Computed values

Within PBEsol+DMFT, CoCd2 (Fddd, no. 70) is found to have a calculated electronic band gap of 0.00 eV. HfTaV2O6 (R3) (at 5 GPa) was studied in HSE06, where its magnetic moment per atom equals 0.10 Bohr magnetons per atom. Y2CoNi4Si3 (P-4m2) (-1% uniaxial strain along [100]) was studied in PBEsol, where its average DOS within approximately ±0.2 eV of the Fermi level equals 0.829 states/eV per atom, its spin polarization near E_F equals -21.26 %, its maximum local spin moment equals 1.465 μB, its strain energy equals 0.807 meV/atom and its longitudinal stress in uniaxial tension (+) or compression (−) equals -1.414 GPa. Within r2SCAN-L, Ni2CuIn2 (P3m1, no. 156) is found to have a cell volume per atom of 16.2 A^3/atom. FeGa2Al6 (P-62m, no. 189) was studied in r2SCAN, where its bulk modulus B_0 equals 89 GPa. Within HSE06, NpPd3 (Pm-3m) is found to have an average DOS within approximately ±0.4 eV of the Fermi level of 0.414 states/eV per atom and a maximum local spin moment of 3.123 μB. Measurements on it find an ordered moment of 2 μB (AuCu3 type, for Np, neutron diffraction or Mössbauer). Within HSE06, HgRhSi2 (P4/nmm) is found to have a heat of formation of -0.21 eV per atom. C36H22Br3N10 (P-1, no. 2) was studied in MACE-MPA-0+D3(BJ) (machine-learned potential), where its lowest zone-centre optic mode frequency (negative when imaginary) equals 32.34 cm-1. Within SCAN+rVV10, C9H11ClN2O (P-1, no. 2) (under an applied pressure of 1 GPa) (remark: doubtful) is found to have a hole effective mass m_h* harmonically averaged over directions of 1.707 m_e. MoRuCu (I4mm) was studied in r2SCAN, where its cell volume per atom equals 13.7 A^3/atom. Within LDA, C28H14F2N4 (P-1, no. 2) (remark: doubtful: the gap is so narrow that the bands may be inverted) is found to have a hole effective mass m_h* harmonically averaged over directions of 0.582 m_e. Within LDA, fcc Ir (Fm-3m) is found to have a bulk modulus B_0 of 407 GPa. Measurements on it find a bulk modulus of 358 GPa (fcc). TiNbCd8 (P4/m, no. 83) (at the lattice parameters of TiNbAu8) was studied in HSE06, where its magnetic moment per atom equals 0.42 Bohr magnetons per atom. Within PBEsol, Mn6FeInO2 (Fm-3m, no. 225) (under biaxial strain of -3.6% in the (001) plane) is found to have a magnetic moment per atom of 1.89 Bohr magnetons per atom. Within mBJ, RbCrTeO6 (P312, no. 149) (under an applied pressure of 15 GPa) is found to have a maximum local spin moment of 0.926 μB. CaAuAg3 (I4mm, no. 107) was studied in SOGGA, where its average DOS within approximately ±0.2 eV of the Fermi level equals 0.387 states/eV per atom.